Simulation summary

In2Ga2B4AsP7 in P1 (ordering with P1 symmetry, 17% of pairs unlike) was studied in HSE (remark: doubtful: a label or description may not fit the structure that was computed), where its energy of formation equals -0.17 eV per atom.
Within PET-OMat-S (machine-learned potential), Ru6Al in R-3 is found to have a volume of 14.4 Å³ per atom.
Within HSE06+D3(BJ), C10H8Cl2CuI2N2 in P-1 (uniaxial [100] strain of +0.5%) is found to have a calculated band gap of 2.97 eV.
Within GGA-PBEsol, WMoPt2 in Cmmm is found to have a density of states within about 0.2 eV of the Fermi level of 0.816 states/eV per atom, a mean Fermi velocity of 3.891 10⁵ m/s, a shear modulus (Hill average) of 162.1 GPa, a Young's modulus (Hill average) of 415.2 GPa, a Poisson's ratio (Hill average) of 0.281 and a longitudinal speed of sound in a polycrystal of 5.355 km/s.
Cs2PbF2Br2Cl2 in Fmmm was studied in HSE, where its calculated band gap equals 2.75 eV.
HfCo2NiGe2 in P-4m2 was studied in MS1, where its density of states within about 0.2 eV of the Fermi level equals 1.020 states/eV per atom.
CaYCu2Ga in Imm2 (on the lattice of CaYIr2Ga) was studied in GGA-PBEsol, where its calculated band gap equals 0.00 eV.
Within r²SCAN, AsNO in Cc (in the unit cell of PNO) is found to have a hole mass (harmonic mean over directions) of 1.462 m_e, a shear modulus (Hill average) of 20.26 GPa, a Young's modulus (Hill average) of 55.93 GPa, a Poisson's ratio (Hill average) of 0.380 and a longitudinal speed of sound in a polycrystal of 4.752 km/s.
Rh5Ge in C2/m (at 6 gigapascals) was studied in r²SCAN, where its volume equals 13.5 Å³ per atom.
Within GGA-PBEsol, Ca2MgPd4Ga3 in P-4m2 is found to have a bulk modulus of 91 GPa.
Within r²SCAN, LaZrPd6 in P4/mmm (uniaxial [100] strain of +1.5%) is found to have a density of states within about 0.2 eV of the Fermi level of 0.184 states/eV per atom, an energy relative to the unstrained cell of 1.938 meV/atom and a uniaxial stress, positive in tension of 2.386 GPa.
Within GGA-PBEsol, Cs2GeBr3Cl2I in Cm is found to have an energy of formation of -1.30 eV per atom.